r²SCAN+rVV10 gives Ba₃CeS₇ (No. 44) a calculated energy gap of 1.2 eV. DFT-HSE06 gives Ca₃Cl₂S₂ (No. 12) a calculated energy gap of 4.3 eV. DFT-HSE06 predicts that Co₂O₆Sr₃ (No. 5) has a calculated energy gap of 0.0 eV. DFT-HSE06 predicts that Cs₄F₁₀Pu (No. 87) has a calculated energy gap of 0.0 eV. r²SCAN+rVV10 gives Mg2SnBi (Cmcm) a calculated energy gap of 0.0 eV. DFT-HSE06 predicts that Ce4N2Te2S (C2/m) has a calculated energy gap of 0.7 eV. DFT-HSE06 predicts that KLaSe₄ (No. 125) has a calculated energy gap of 1.6 eV. DFT-HSE06 predicts that RbS₆Tl₃U₂ (No. 12) has a calculated energy gap of 1.9 eV.